DFT results

compound, symmetry, case, theory, remark, E_f [eV atom⁻¹]
Zn2SSe, P3m1, -, r2SCAN meta-GGA, -, -0.90
SbNbF8, C2/m, -, DFT-LDA, doubtful: it includes the strain energy of another functional's geometry, -2.73
HfZrSe2Te2, P2/m, -, GGA-PBEsol, -, -1.08
TaW7, P2/m, -, GGA-PBE, doubtful: it includes the strain energy of another functional's geometry, -0.03
Nb2Si3C5, R3m, -, GGA-PBE, -, -0.02
HfZrNbN3, I4mm, -, GGA-PBEsol, -, -1.73
Al2B2N3Sb, P-6m2, -, rVV10, -, 1.99
NbReS2Se2, P-6m2, -, PET-OMat-S (machine-learned potential), doubtful: it includes the strain energy of another functional's geometry, -0.53
Ba2Ir2N3F3, Fmm2, -, DFT-LDA, doubtful: it includes the strain energy of another functional's geometry, -1.45
Al5GaN6 (aluminum gallium nitride), P31m, -, GGA-PBEsol, -, -1.37
Mo6TlS8 (molybdenum thallium sulfide), R-3, -, SCAN, doubtful: it includes the strain energy of another functional's geometry, -0.74
TaSnS2Se2, -, two-dimensional crystal, rSCAN, doubtful: it includes the strain energy of another functional's geometry, -0.71